DFT results

monoclinic zirconia (P2$_{1}$/c, #14), In on the Zr site, charge 0, spin 1/2, about C1 symmetry, nucleus: Zr with 7 O at 2.09 to 2.20 Å, 2.09 Å from the atom with the most spin by DD-PBE0 on HSE06 geometries (remark: a lower, rearranged state exists; the isotropic part lacks core polarization) -> ⁹¹Zr dipolar hyperfine term T (A∥ = a$_{iso}$ + 2T) -0.57 MHz
HZO (Pc, #7), pair made of Si on the Hf site and C on the O site, polar orthorhombic phase, Hf and Zr in alternate (001) planes, charge -1, spin 1/2, on the O site with 2 Hf and 2 Zr at a mean 2.19 Å, about C1 symmetry, nucleus: Zr with 6 O at 2.04 to 2.28 Å and 1 C at 2.33 Å, 2.33 Å from the atom with the most spin by DD-PBE0 on HSE06 geometries (remark: this charge is never the stable one; the isotropic part lacks core polarization) -> ⁹¹Zr dipolar hyperfine term T (A∥ = a$_{iso}$ + 2T) -6.84 MHz